Calculated properties

| Compound | Case | Method | Remark | Arithmetic mean of the Cl-Cu ICOHP over added Cl atoms bonded to 2 Cu [eV] | Mean ICOBI per Cl–Cu bond, added Cl with 2 Cu neighbours |
|---|---|---|---|---|---|
| initially clean Cu2O(111) with 7.3 adsorbed HCl molecules per nm² | 1.24 nm² cell | r2SCAN+rVV10 | a rebuilt layer, which a real surface needn't reach; from a provisional projection | -2.04 | 0.30 |